DFT results

Calculations on MgMoO₃ (space group P-1) with r2SCAN yield a ΔEf of -2.41 eV per atom.
Calculations on KLiO (space group Cmce) with r2SCAN+rVV10 yield a ΔEf of -1.60 eV per atom.
Experiment gives FeSi (P213) a formation enthalpy of -19.2 kcal/mol (FeSi type). With r2SCAN, we obtain for ε-FeSi (space group P213) a ΔEf of -0.28 eV per atom.
In the lab, KVO3 (Pbcm) shows a formation enthalpy of -1170 kJ/mol (orthorhombic). With r2SCAN, we obtain for KVO3 (space group Pbcm) a ΔEf of -2.56 eV per atom.
Calculations on half-Heusler ZrPdGe (space group F-43m) with r2SCAN yield a ΔEf of -0.85 eV per atom.
Calculations on KPb₄LaF₁₂ (space group Cmmm) with r2SCAN yield a ΔEf of -3.04 eV per atom.
With r2SCAN, we obtain for hP16-WB₃ a ΔEf of -0.30 eV per atom.
With r2SCAN, we obtain for Cu₂PS₃ (space group C2/m) a ΔEf of -0.28 eV per atom.
With r2SCAN, we obtain for CsPb₂F₅ (space group I4/mcm) a ΔEf of -2.61 eV per atom.
With r2SCAN, we obtain for Pd₂Pt₄Si₃ (space group C2/m) a ΔEf of -0.73 eV per atom.
When NaF (Fm-3m) is measured, the formation enthalpy is -576.5 kJ/mol (rocksalt, 298 K). With r2SCAN, we obtain for rock-salt NaF (space group Fm-3m) a ΔEf of -2.95 eV per atom.
With r2SCAN, we obtain for Ni3As2S2 (space group P-3m1) a ΔEf of -0.31 eV per atom.
With r2SCAN, we obtain for Mo₂ReSi₆ (space group Immm) a ΔEf of -0.40 eV per atom.
With r2SCAN, we obtain for MgAlBO4 (space group Pnma) a ΔEf of -3.03 eV per atom.
Calculations on thortveitite-type In₂Ge₂O₇ (space group C2/m) with r2SCAN yield a ΔEf of -1.84 eV per atom.
With r2SCAN, we obtain for ZrSnO4 (space group Cmmm) a ΔEf of -2.76 eV per atom.
With r2SCAN, we obtain for ThOsSi₃ (space group I4mm) a ΔEf of -0.69 eV per atom.
Calculations on Ba3PbNd8Pd4O20 (space group I4/m) (no spin) with r2SCAN yield a ΔEf of -2.75 eV per atom.
With rev-vdW-DF2, we obtain for PbAc₂I₂ (space group R-3m) a ΔEf of -1.13 eV per atom.
Calculations on Al₂SeS₂ (space group R-3m) with r2SCAN+rVV10 yield a ΔEf of -1.09 eV per atom.
Calculations on NdRh2In7 (space group I4/mmm) with r2SCAN yield a ΔEf of -0.50 eV per atom.
Calculations on PtSi₅₃ (space group F-43m) with r2SCAN yield a ΔEf of 0.00 eV per atom.
Calculations on CeZrSi2 (space group P21/m) with r2SCAN yield a ΔEf of -0.81 eV per atom.
Calculations on Cu3SnS4 (space group P-43m) with r2SCAN yield a ΔEf of -0.43 eV per atom.